Calculated properties

Formula & Space group & Case & Functional & Remark & Result \\
\hline
UHfN2 & I41/amd & - & r2SCAN & - & bulk modulus B$_{0}$ 230 GPa \\
HfIn$_{31}$Sb$_{32}$ & P-43m & - & HSE06 & - & theoretical band gap 0.00 eV \\
Zr$_{2}$TiN(105) surface & Immm & - & PBEsol & - & workfunction 3.20 eV \\
GdCrB$_{4}$ & Pbam & - & r2SCAN & the magnetic order is undecided & max. atomic moment 6.95 μB; spontaneous magnetization 0.00 T; magnitude of the spin polarisation of the Fermi-level density of states 0.00 %; energy change from FM to the most stable non-FM ordering -126 meV per magnetic atom \\
KBiS2 & R-3m & (10-14) surface & r2SCAN+rVV10 & - & E$_{vac}$ − E$_{VBM}$ 4.77 eV \\
TbRhGe & Pnma & - & r2SCAN & - & ρ 9.87 g/cc; decomposition energy (negative if stable) -28 meV per atom; DOS at E$_{F}$ 0.42 per eV per atom \\
K$_{2}$Ca(SeO$_{3}$)$_{2}$ & R-3m & - & r2SCAN+rVV10 & - & formation energy -1.85 eV/atom \\
K$_{6}$Na$_{3}$AlSb$_{4}$ & P6$_{3}$/mmc & - & r2SCAN+rVV10 & - & formation energy -0.60 eV/atom \\
RuGe$_{4}$ & I4/mcm & - & r2SCAN & - & shear modulus G 27 GPa; Young's modulus of elasticity 74 GPa \\
La$_{3}$Ru & Pnma & - & r2SCAN & - & formation energy -0.25 eV/atom \\
fergusonite SmNbO$_{4}$ & - & - & r2SCAN+rVV10 & - & formation energy -3.49 eV/atom \\
Sc$_{2}$IrCd & Pmmm & - & r2SCAN & - & surface energy γ of the lowest-energy face in its most stable termination 1.02 J/m2; work function of the most stable termination of the lowest-energy surface 3.61 eV \\
Y2ZrCo2 & Immm & (011) surface & r2SCAN & - & surface energy γ 1.46 J/m2 \\
Sc$_{2}$GeSe & R-3m & neutral vacancy on the Se sublattice (V$_{\mathrm{Se}}$) & r2SCAN with the RPA's correction & - & RPA-corrected E$_{f}$(V_Se) 4.59 eV \\
La$_{2}$In$_{3}$Sn$_{3}$ & P4mm & - & r2SCAN & - & magnetic moment per atom 0.00 μ_B/atom \\
Ti$_{4}$MoCo & P3m1 & - & r2SCAN & - & average volume per atom 15.4 A^3/atom \\
Sc$_{3}$TiO$_{6}$(0001) surface & R-3 & - & r2SCAN & - & r2SCAN molecular adsorption energy of H$_{2}$ -0.15 eV \\
Ti$_{2}$MnFe$_{3}$ & P6$_{3}$/mmc & - & r2SCAN & - & formation energy -0.18 eV/atom \\
CdAlSbSe & Pca21 & - & r2SCAN+rVV10 & - & ρ 4.96 g/cc; decomposition energy (negative if stable) 12 meV per atom; crystal binding energy relative to isolated atoms 3.14 eV/atom \\
AgNbO$_{3}$ & Cmcm & face: (1 3 1) & a learned potential, on slabs that it relaxed and DFT didn't & - & ⟨γ⟩_Wulff (MLIP-relaxed slabs, not DFT-relaxed) 1.08 J/m2; relative area of the predominant {hkl} family on the equilibrium crystal shape (ECS), from MLIP-optimized slabs without DFT reoptimization 41 %; flatness of the Wulff construction from slabs optimized with a machine-learned interatomic potential and not with DFT 1.11; elongation of the equilibrium crystal shape from slabs relaxed with a machine-learned potential rather than DFT 1.05; ECS sphericity from MLFF-relaxed slabs without DFT relaxation 0.94; area fraction of {131} facets in the Wulff shape (MLIP-relaxed slabs, no DFT relaxation) 0.00 % \\
Li5Nb6O18 & P1 & - & r2SCAN & - & bulk modulus B$_{0}$ 106 GPa \\
LaPd2Pt3 & P6/mmm & - & r2SCAN & - & shear modulus G 67 GPa; Young's modulus of elasticity 179 GPa \\
Ni$_{3}$Pt$_{4}$Ga(001) surface & I4/mmm & - & r2SCAN & - & surface energy γ 1.95 J/m2 \\
ordered Hg$_{0.25}$Cd$_{0.75}$S(100) surface & P-43m & - & r2SCAN+rVV10 & - & surface energy γ 0.53 J/m2 \\